DFT results

r2SCAN+rVV10 predicts that a TiAl(101)/ZnO(10−10) (wurtzite structure) stack has a spacing of 1.92 Å.
r2SCAN+rVV10 gives a Ni(111)/TiSi(210) (FeB structure) stack a spacing of 1.64 Å.
r2SCAN+rVV10 predicts that Ir(001) on MgWO4(010) (wolframite structure) has a spacing of 2.16 Å.
r2SCAN+rVV10 predicts that a Zr(0001)/SnO(001) (litharge structure) stack has a spacing of 2.61 Å.
r2SCAN+rVV10 gives CuAu(101) on Ta2O5(111) (B-type pentoxide structure) a spacing of 1.93 Å.
r2SCAN+rVV10 predicts that Cr(110) on MoN(10−10) (δ-MoN structure) has a spacing of 1.47 Å.
r2SCAN+rVV10 gives a Sn(100)/Ta2O5(111) (B-type pentoxide structure) stack a spacing of 2.17 Å.
r2SCAN+rVV10 gives Ni(001) on Ta-ended Ta2N(10−11) (ε-Fe2N structure) a spacing of 1.48 Å.
r2SCAN+rVV10 gives W(110) on SrHfO3(001) (orthorhombic perovskite structure) a spacing of 1.45 Å.
r2SCAN+rVV10 predicts that a NiAl(110)/BP(110) (zinc blende structure) stack has a spacing of 1.94 Å.
r2SCAN+rVV10 predicts that a Ba(110)/VC(110) (rock salt structure) stack has a spacing of 2.23 Å.
r2SCAN+rVV10 predicts that Ru(0001) on ZnTiO3(0001) (ilmenite structure) has a spacing of 1.98 Å.
r2SCAN+rVV10 predicts that a NiAl(110)/SnO2(101) (rutile structure) stack (remark: the interface didn't stay intact) has a spacing of 1.01 Å.
r2SCAN+rVV10 gives Rh(001) on BeAl2O4(100) (olivine structure) a spacing of 1.79 Å.
r2SCAN+rVV10 gives a Rh(001)/MoO2(100) (tugarinovite structure) stack a spacing of 1.62 Å.
r2SCAN+rVV10 predicts that AgMg(110) on BN(0001) (layered boron nitride structure) has a spacing of 3.81 Å.
r2SCAN+rVV10 predicts that a Pd(111)/LaOCl(001) (matlockite structure) stack has a spacing of 2.35 Å.
r2SCAN+rVV10 gives Pd(111) on NaF(110) (rock salt structure) a spacing of 2.52 Å.
r2SCAN+rVV10 gives a Pd(111)/Mo2N(101) (anti-anatase structure) stack a spacing of 1.86 Å.
r2SCAN+rVV10 gives an Os(0001)/ZrO2-terminated BaZrO3(001) (cubic perovskite structure) stack a spacing of 2.24 Å.
r2SCAN+rVV10 predicts that an Os(0001)/SnO2-terminated BaSnO3(001) (cubic perovskite structure) stack has a spacing of 2.08 Å.
r2SCAN+rVV10 predicts that a Pt(001)/KTaO3(110) (cubic perovskite structure) stack has a spacing of 1.89 Å.
r2SCAN+rVV10 gives RuAl(110) on WO3(001) (monoclinic tungsten trioxide structure) a spacing of 1.17 Å.
r2SCAN+rVV10 gives a Cr(110)/NaTaO3(001) (orthorhombic perovskite structure) stack a spacing of 1.28 Å.